First-principles data

[r²SCAN molecular dynamics] Si(100)-(2×1), with one OH and one H on each dimer, and every OH on the same side of the row, after 3.4 exchanges per nm² of OH for Cl, one impact of a neutral 25 eV Ar atom, incident along the normal, on a line that passes 1.39 Å from Cl 1.9 Å above the top and 1.74 Å from Si 0.1 Å below the top, slab at 0 K, depths below the host's highest atom, negative above it (remark: one trajectory, not a mean): total kinetic energy of the slab atoms after 40.7 fs = 7.06 eV, total kinetic energy of the slab atoms after 89.3 fs = 4.63 eV, total kinetic energy of the slab atoms after 242.2 fs = 5.96 eV, total kinetic energy of the slab atoms after 384.9 fs = 6.70 eV, total kinetic energy of the slab atoms after 521.5 fs = 5.59 eV